compound	symmetry	theory	result
Cd2Cl3F	C2/m, monoclinic	r²SCAN+rVV10	mean atoms-in-molecules (AIM) charge on Cd 1.28 e; mean atoms-in-molecules (AIM) charge on Cl -0.60 e; mean atoms-in-molecules (AIM) charge on F -0.77 e
Ca4Ta2O9	Pbcn	r2SCAN	mean atoms-in-molecules (AIM) charge on Ca 1.59 e; mean atoms-in-molecules (AIM) charge on Ta 2.97 e; mean atoms-in-molecules (AIM) charge on O -1.36 e
RbUOSe2	P21/m	r²SCAN+rVV10	mean atoms-in-molecules (AIM) charge on Rb 0.85 e; mean atoms-in-molecules (AIM) charge on U 2.26 e; mean atoms-in-molecules (AIM) charge on O -1.05 e; mean atoms-in-molecules (AIM) charge on Se -1.03 e
Rh3Mn3MgP4	P-6m2, hexagonal	r2SCAN	mean atoms-in-molecules (AIM) charge on Mg 1.68 e; mean atoms-in-molecules (AIM) charge on Mn 0.85 e; mean atoms-in-molecules (AIM) charge on Rh -0.41 e; mean atoms-in-molecules (AIM) charge on P -0.75 e
WTi2B6	P6/mmm, hexagonal	r2SCAN	mean atoms-in-molecules (AIM) charge on Ti 1.51 e; mean atoms-in-molecules (AIM) charge on W 1.13 e; mean atoms-in-molecules (AIM) charge on B -0.69 e
Ga7Ag2Pd2	C2/m, monoclinic	r2SCAN	mean atoms-in-molecules (AIM) charge on Pd -0.66 e; mean atoms-in-molecules (AIM) charge on Ag -0.17 e; mean atoms-in-molecules (AIM) charge on Ga 0.24 e
Pd6MnMg3	P21/m, monoclinic	r2SCAN	mean atoms-in-molecules (AIM) charge on Mg 1.59 e; mean atoms-in-molecules (AIM) charge on Mn 0.84 e; mean atoms-in-molecules (AIM) charge on Pd -0.94 e
CaYAgSn	F-43m	r2SCAN	mean atoms-in-molecules (AIM) charge on Ca 1.33 e; mean atoms-in-molecules (AIM) charge on Y 1.56 e; mean atoms-in-molecules (AIM) charge on Ag -1.14 e; mean atoms-in-molecules (AIM) charge on Sn -1.76 e
AlCuLaCa	F-43m, cubic	r2SCAN	mean atoms-in-molecules (AIM) charge on Ca 1.31 e; mean atoms-in-molecules (AIM) charge on La 1.14 e; mean atoms-in-molecules (AIM) charge on Cu -1.07 e; mean atoms-in-molecules (AIM) charge on Al -1.38 e
InRuY4	F-43m, cubic	r2SCAN	mean atoms-in-molecules (AIM) charge on Y 1.14 e; mean atoms-in-molecules (AIM) charge on Ru -2.83 e; mean atoms-in-molecules (AIM) charge on In -1.67 e
Fe2FrBr8	C2/m, monoclinic	r²SCAN+U+rVV10	mean atoms-in-molecules (AIM) charge on Fr 0.88 e; mean atoms-in-molecules (AIM) charge on Fe 1.41 e; mean atoms-in-molecules (AIM) charge on Br -0.46 e
Sn2Na4Si3O12	R-3c, rhombohedral	r2SCAN	mean atoms-in-molecules (AIM) charge on Na 0.89 e; mean atoms-in-molecules (AIM) charge on Sn 2.70 e; mean atoms-in-molecules (AIM) charge on Si 3.32 e; mean atoms-in-molecules (AIM) charge on O -1.58 e